crystal	case	theory	remark	result
Si(100)-(2×1), with one H on each dimer atom	etch step (*Si)2(*SiH)SiH + H2O(g) + H2O(g) → (*Si)2SiH(OH) + *SiH2 + H2O(g) (H2O breaking the Si-Si dimer bond, with a second H2O as the proton's relay), 1.18 nm² cell	rev-vdW-DF2//r2SCAN+rVV10	not checked against measurements	coadsorption energy of the two molecules before reaction (negative = bound) -0.50 eV; net reaction energy including product desorption, relative to the separated reactants -0.71 eV; overall reaction energy at the most favorable site found, separated reactants to separated products -0.77 eV; energy change from the separated reactants to the products as adsorbed, desorption not included -0.98 eV; E<sub>des</sub>(product) 0.28 eV
SiO<sub>2</sub> (amorphous, Si-CH<sub>3</sub> coverage 4.1 nm⁻²)	etch step (*O)3Si(CH3) + HF(g) + NH3(g) → (*O)3SiF + CH4(g) + NH3(g) (HF replacing CH3, with NH3 as the proton's relay), at the Si that starts bonded to O at 1.62, O at 1.64, O at 1.67 and C at 1.85 Å, whose 1.85 Å bond breaks, 1.45 nm² cell	HSE06-D3(BJ)//r2SCAN+rVV10 with a CCSD(T) cluster correction	not checked against measurements; one patch of a glass that a learned potential made; one site of one small amorphous model	coadsorption energy E<sub>coads</sub> of both reactant molecules (negative = bound) -0.95 eV
β-Si3N4(0001) with 6.0 Cl and 6.0 NH per nm²	etch step (*N)2(*NH)SiCl + HF(g) + HF(g) → (*N)2(*NH)SiF + HCl(g) + HF(g) (HF replacing Cl, with a second HF as the proton's relay), 1.50 nm² cell	HSE06-D3(BJ)//r2SCAN+rVV10	not checked against measurements	coadsorption energy E<sub>coads</sub> of both reactant molecules (negative = bound) -0.52 eV; energy of the separated products relative to the separated reactants -0.46 eV; energy of reaction from infinitely separated reactants to surface-bound products prior to desorption -0.93 eV; energy to remove the two co-adsorbed product molecules to the gas phase 0.47 eV
Si<sub>0.5</sub>Ge<sub>0.5</sub>(100)-2×1 capped with one H per dimer atom	etch step (*Si)SiF3 + HF(g) + H2O(g) → *SiH + H2O(g) + SiF4(g) (HF breaking the last Si-Si back bond, with H2O as the proton's relay; once the site has reacted with 2 HF), at a site where one Si atom starts bonded to F at 1.58, F at 1.59, F at 1.59, Si at 2.33 Å, 1.22 nm² cell	HSE06-D3(BJ)//r2SCAN+rVV10	not checked against measurements; one random arrangement of the alloy	coadsorption energy of the two molecules before reaction (negative = bound) -0.71 eV; net reaction energy including product desorption, relative to the separated reactants -1.32 eV; energy change from the separated reactants to the products as adsorbed, desorption not included -1.84 eV; co-desorption energy of the two gaseous products 0.52 eV
Ge(110) surface with each topmost Ge atom bonded to one H atom	etch step (*Ge)(*GeH)2GeH + HF(g) + H2O(g) → (*Ge)(*GeH)2GeF + H2(g) + H2O(g) (HF replacing H, with H2O as the proton's relay), 1.36 nm² cell	RPBE//r2SCAN+rVV10	not checked against measurements	coadsorption energy E<sub>coads</sub> of both reactant molecules (negative = bound) -0.26 eV; energy of the separated products relative to the separated reactants -0.34 eV; energy of reaction from infinitely separated reactants to surface-bound products prior to desorption -0.38 eV; energy to remove the two co-adsorbed product molecules to the gas phase 0.04 eV
fluorinated monoclinic HfO2(001), with 7.6 bridging F per nm²	etch step *HfF2 + *O + HF(g) + HF(g) → *HfF2-F + *O-H + HF(g) (HF splitting its H-F bond over HfF2 and O, with a second HF as the proton's relay), 1.06 nm² cell	HSE06-D3(BJ)//r2SCAN+rVV10	not checked against measurements; the surface is metastable, as it has a lower form	coadsorption energy of the two molecules before reaction (negative = bound) -1.39 eV; net reaction energy including product desorption, relative to the separated reactants -1.54 eV; energy change from the separated reactants to the products as adsorbed, desorption not included -2.11 eV; E<sub>des</sub>(product) 0.58 eV
fluorinated wurtzite ZnO(0001), with 5.6 bridging F per nm²	etch step *ZnF2 + *O + HF(g) + H2O(g) → *ZnF2-F + *O-H + H2O(g) (HF splitting its H-F bond over ZnF2 and O, with H2O as the proton's relay), 1.08 nm² cell	HSE06-D3(BJ)//r2SCAN+rVV10	not checked against measurements; the polar slab has an unscreened field	coadsorption energy of the two molecules before reaction (negative = bound) -2.03 eV; overall reaction energy at the most favorable site found, separated reactants to separated products -0.83 eV
AlN(0001), with NH2 on three in four of the top Al atoms and NH3 on the rest	etch step *Al + *NH2 + HF(g) + NH3(g) → *Al-F + NH3(g) + NH3(g) (HF turning NH2 into NH3, with NH3 as the proton's relay), 1.00 nm² cell	RPBE//r2SCAN+rVV10	not checked against measurements; the polar slab has an unscreened field	coadsorption energy E<sub>coads</sub> of both reactant molecules (negative = bound) -0.55 eV; energy of the separated products relative to the separated reactants -1.95 eV; energy of reaction from infinitely separated reactants to surface-bound products prior to desorption 1.38 eV
fluorinated rutile TiO<sub>2</sub>(110) (5.2 terminal F/nm², 5.2 bridging F/nm²)	etch step *TiF2 + *O + HF(g) + HF(g) → *TiF2-F + *O-H + HF(g) (HF splitting its H-F bond over TiF2 and O, with a second HF as the proton's relay), at a site where one Ti atom starts bonded to O at 1.86, O at 1.90, O at 1.90, O at 2.02, F at 1.97, F at 1.97 Å, 1.15 nm² cell	HSE06-D3(BJ)//r2SCAN+rVV10	not checked against measurements; sensitive to the slab's thickness; the surface is metastable, as it has a lower form	coadsorption energy of the two molecules before reaction (negative = bound) -0.58 eV; net reaction energy including product desorption, relative to the separated reactants 0.63 eV; energy change from the separated reactants to the products as adsorbed, desorption not included 0.33 eV
fluorinated monoclinic ZrO2(-111), with 18.0 F per nm²	etch step *ZrF4 + *O + HF(g) + HF(g) → *ZrF4-F + *O-H + HF(g) (HF splitting its H-F bond over ZrF4 and O, with a second HF as the proton's relay), at a site with one Zr that starts bonded to O at 1.97, O at 1.99, O at 2.24, F at 2.02, F at 2.07, F at 2.16 and F at 2.36 Å, 1.33 nm² cell	HSE06-D3(BJ)//r2SCAN+rVV10	not checked against measurements; the surface is metastable, as it has a lower form	coadsorption energy E<sub>coads</sub> of both reactant molecules (negative = bound) -1.14 eV; energy of the separated products relative to the separated reactants 0.52 eV; energy of reaction from infinitely separated reactants to surface-bound products prior to desorption 0.10 eV; E<sub>des</sub> of the gaseous product 0.42 eV